Simulation summary

| Crystal | Space group | Theory | Remark | Highest phonon wavenumber at q = 0 (without LO–TO splitting) [cm⁻¹] |
|---|---|---|---|---|
| RhCu2In | I-4m2 | PBEsol | without LO-TO splitting | 226 |
| K2AgAuS2 | C2/m | PBEsol | without LO-TO splitting | 336 |
| Rb2LiIrH6 | P-3m1 | PET-OMat-S+D3(BJ) (machine-learned potential) | without LO-TO splitting | 1959 |
| MgRhCoSi | F-43m | PBEsol | without LO-TO splitting | 375 |
| Ni5Ge | C2/m | PBEsol | without LO-TO splitting | 298 |
| Ti4CoPd | P4/mmm | PBEsol | without LO-TO splitting | 327 |
| TiCuSb | I4/mmm | PBEsol | without LO-TO splitting | 271 |
| Nb6MoCr | I4/mmm | PBEsol | without LO-TO splitting | 260 |
| Ca2LaAu2 | P4/mbm | PBEsol | without LO-TO splitting | 180 |
| HfZr4N | P-1 | PET-OMAD-S (machine-learned potential) | without LO-TO splitting | 533 |
| Ca3IrAl3Si2 | P-62m | PBEsol | without LO-TO splitting | 348 |
| HfNiAuAl | P-3m1 | PBEsol | without LO-TO splitting | 331 |
| AgInSn3 | C2/m | PBEsol | without LO-TO splitting | 138 |
| Rh3BSn | P4/mbm | PBEsol | without LO-TO splitting | 657 |
| HgGa2Po4 | I-42m | PBEsol | without LO-TO splitting | 195 |
| HfZr2S3Se3 | Cm | PET-OMat-S+D3(BJ) (machine-learned potential) | without LO-TO splitting | 313 |
| Rh4NiSi2 | R-3m | PET-OMat-S (machine-learned potential) | without LO-TO splitting | 316 |
| AgCu3 | P4/nmm | EAM (force field) | without LO-TO splitting | 252 |
| Co2ZnSn4 | R-3m | MACE-MPA-0 (machine-learned potential) | without LO-TO splitting | 198 |
| ZrTi2V2N5 | I4/mmm | PBEsol | without LO-TO splitting | 665 |
| TiVCoAl | F-43m | PBEsol | without LO-TO splitting | 348 |
| MgYAu2Zn2 | P-3m1 | PET-MAD-S 1.6 (machine-learned potential) | without LO-TO splitting | 236 |
| Fe2Co3Ni2 | C2/m | PBEsol | without LO-TO splitting | 283 |
| Ca3Ni2Ga4 | C2/m | PBEsol | without LO-TO splitting | 248 |
| K2SrZn2S4 | C2/m | PET-OMat-S (machine-learned potential) | without LO-TO splitting | 313 |
| SrY4In5 | P4/mmm | PBEsol | without LO-TO splitting | 155 |
| TaCoCuAl | F-43m | MACE-MPA-0 (machine-learned potential) | without LO-TO splitting | 282 |
| Co5Pt4Ni4 | I4/m | PET-OMat-S (machine-learned potential) | without LO-TO splitting | 242 |
| BeCd2SeTe2 | I-4m2 | PBEsol | without LO-TO splitting | 446 |
| NbCo2Te3 | P21/m | rVV10 | without LO-TO splitting | 268 |
| WSnS3Se | Imm2 | PBEsol | without LO-TO splitting | 394 |
| Mg3Pd2In | P4/mmm | PBEsol | without LO-TO splitting | 286 |